DFT results

DFT-r2SCAN run on MgCdZn₃O₅ in Pna2₁, (010) surface finished: surface energy = 1.13 J/m2
DFT-r2SCAN run on BaPtBi in P-6m2, (0001) surface finished: surface energy = 0.70 J/m2
DFT-r2SCAN run on LiHgGaS₃ in Cc, (201) surface finished: surface energy = 0.49 J/m2
DFT-r2SCAN run on Hg8Cd7PdO16 in P-1, (120) surface finished: surface energy = 0.46 J/m2
DFT-r2SCAN run on Ca₂BeZn₃P₄ in C2/m, (22-1) surface finished: surface energy = 0.54 J/m2
r2SCAN+rVV10 run on Ba₆RuPo₂ in Fm-3m, (100) surface finished: surface energy = 0.32 J/m2
r2SCAN+D4 run on GeSi₄H₂ in P3m1, (01-11) surface (remark: may be polar) finished: surface energy = 1.25 J/m2
r2SCAN+rVV10 run on Rb₄Sc₃Sb₃Se₈ in P-3m1, (11-22) surface (remark: perhaps lowered by a distortion) finished: surface energy = 0.48 J/m2
r2SCAN+rVV10 run on Li3Ir3In2 in P-4m2, (001) surface finished: surface energy = 1.45 J/m2
DFT-r2SCAN run on MgZnGaBr₇ in Cc, (110) surface (remark: perhaps lowered by a distortion) finished: surface energy = 0.13 J/m2
r2SCAN+rVV10 run on BiInSe3 in P321, (0001) surface finished: surface energy = 0.11 J/m2
DFT-r2SCAN run on Ba₁₆TiOsW₆O₄₀ in Cm, (010) surface finished: surface energy = 1.08 J/m2